| compound | symmetry | case | theory | remark | result |
|---|---|---|---|---|---|
| O4 Ru1 Si1 | I41md, tetragonal | - | r²SCAN | - | mass per unit volume 5.83 g/cc; decomposition energy (negative if stable) 134 meV per atom; cohesive energy 5.69 eV atom⁻¹ |
| Ni1 Pd6 Sr2 | R-3m, rhombohedral | - | r²SCAN | - | elastic shear modulus 26 GPa; Young modulus 73 GPa |
| Al1 Cr1 Pt1 Se4 | P2/m, monoclinic | - | r2SCAN+rVV10 | the magnetic order is undecided | net magnetic moment μ 0.00 Bohr magnetons per atom |
| Fe1 In1 O4 Zn1 | P21/c, monoclinic | - | r2SCAN+U | - | max. atomic moment 3.83 Bohr magnetons; ferromagnetic stabilization energy relative to the lowest competing magnetic order -120 meV per magnetic atom |
| Ga2 Mn1 Mo1 Ru3 Ti1 | Cmme, orthorhombic | double counting: fixed, bands: pbesol, kelvin: 600 | PBEsol+DMFT at 600 K with a fixed double counting, paramagnetic | - | band gap of the paramagnetic state from DMFT 0.0 eV; effective mass enhancement from dynamical mean-field theory 2.09; Sommerfeld coefficient γ per formula unit from DMFT 33.3 mJ/(mol K²); largest long-lived local moment along one axis in paramagnetic DMFT 1.29 Bohr magnetons; max. local √⟨m_z²⟩ (DMFT) 2.31 Bohr magnetons |
| Ni5 Sr1 | Cmcm, orthorhombic | - | r²SCAN | - | bulk modulus B0 104 GPa |
| In4 Na1 Pb1 Sb3 | P-43m, cubic | - | r2SCAN+rVV10 | - | mass per unit volume 5.86 g/cc; decomposition energy (negative if stable) 71 meV per atom; cohesive energy 2.71 eV atom⁻¹; DOS(EF) 0.00 per eV per atom |
| F22 H6 N1 Rb1 Si2 Sr1 | P1, triclinic | - | r²SCAN | - | net magnetic moment μ 0.00 Bohr magnetons per atom |
| NbVN2 | P63/mmc | - | GGA-PBEsol | - | net magnetic moment μ 0.00 Bohr magnetons per atom |
| MgTi2O4 | R3m | - | r²SCAN | - | formation enthalpy -3.10 eV atom⁻¹ |
| Mn3 Ti1 V1 Zr1 | R3m, rhombohedral | (11-20) facet | r²SCAN | - | surface energy σ 2.05 J/m² |
| Cs4 Mg1 Sn8 Tl4 | Immm, orthorhombic | - | HSE | - | calculated energy band gap 1.29 eV |
| B1 Ge1 O5 P1 | P21/c, monoclinic | spin-unpolarized | r2SCAN+rVV10 | - | formation enthalpy -2.19 eV atom⁻¹ |
| Fe1 Ge1 Te3 | Pmn21, orthorhombic | - | r2SCAN+rVV10 | - | formation enthalpy -0.04 eV atom⁻¹ |
| Ag1 Ba1 Ta1 | P-3m1, trigonal | - | r²SCAN | - | atomic volume 33.3 Å^3/atom |
| ferric antimonate (FeSbO4) | Cmmm, orthorhombic | - | r2SCAN+U+rVV10 | - | max. atomic moment 4.03 Bohr magnetons; μ0M 0.00 T; ferromagnetic stabilization energy relative to the lowest competing magnetic order -31.3 meV per magnetic atom |